Computed values

## YSc5N6 (space group P2/m, no. 10), In_{Sc} center (site 1 of 3), 1 in 10
PET-MAD-S 1.6 (machine-learned potential) results
ΔE_sub: 4.61 eV

## AgAlSe2 (space group I212121), Hg substituting for Ag, under -1.5% of biaxial strain in the (100) plane, 1 in 8
PET-MAD-S 1.6 (machine-learned potential) results
ΔE_sub: 0.75 eV

## Ga6PNAs3Sb (space group P1, no. 1), Si_{As} center (site 3 of 3), 1 in 12
MACE-MPA-0 (machine-learned potential) results
ΔE_sub: 0.99 eV

## Si3C2Ge (space group P21), As substituting for C (site 1 of 2), 1 in 8
PBE results
ΔE_sub: 1.68 eV